Formula & Symmetry & Case & Theory & Result \\
\hline
(1 0 0)-oriented BaCuGaP$_2$ surface & I$\bar{4}$m2 & t$_{film}$ = 5.9 Å & DFT-PBE & nearest-neighbor distance averaged over all atoms 2.500 Å; slab thickness d between the centres of the outermost atoms 4.560 Å; shortest nearest-neighbor distance 2.277 Å \\
(11$\bar{2}$0)-oriented ordered AlP$_{0.5}$Sb$_{0.5}$ surface & R3m & t$_{film}$ = 8.2 Å & DFT-PBEsol & nearest-neighbor distance averaged over all atoms 2.427 Å; slab thickness d between the centres of the outermost atoms 7.293 Å; shortest nearest-neighbor distance 2.337 Å \\
(1 0 0)-oriented Ga$_3$N$_2$As surface & Imm2 & t$_{film}$ = 3.4 Å & DFT-PBEsol & nearest-neighbor distance averaged over all atoms 1.942 Å; slab thickness d between the centres of the outermost atoms 3.521 Å; shortest nearest-neighbor distance 1.849 Å \\
Ta3Cu & Pm-3m & (111) surface, 9.3 Å film & DFT-PBEsol & nearest-neighbor distance averaged over all atoms 2.787 Å; slab thickness d between the centres of the outermost atoms 6.863 Å; shortest nearest-neighbor distance 2.770 Å \\
AgInI$_4$ & P2/m & 2D sheet, layer count 1 & PBE+D3(BJ) & nearest-neighbor distance averaged over all atoms 2.937 Å; geometric thickness (center to center of the outermost atoms) 3.545 Å; cell parameter a 4.244 Å; lattice parameter b 7.335 Å \\
ordered W$_{0.5}$Mo$_{0.5}$Te$_2$ & Pmn2$_1$ & 2D sheet, 2L & PBE+D3(BJ) & nearest-neighbor distance averaged over all atoms 2.740 Å; geometric thickness (center to center of the outermost atoms) 10.99 Å; mean spacing of neighbouring layers 6.833 Å \\
(11$\bar{2}$0)-oriented PbCdTe$_2$ surface & R$\bar{3}$m & t$_{film}$ = 6.6 Å & DFT-PBEsol & nearest-neighbor distance averaged over all atoms 2.916 Å; slab thickness d between the centres of the outermost atoms 4.570 Å; shortest nearest-neighbor distance 2.799 Å \\
(1 0 0)-oriented RuNbO$_4$ surface & Cmmm & t$_{film}$ = 13.0 Å & DFT-PBEsol & nearest-neighbor distance averaged over all atoms 1.942 Å; slab thickness d between the centres of the outermost atoms 12.30 Å; shortest nearest-neighbor distance 1.818 Å \\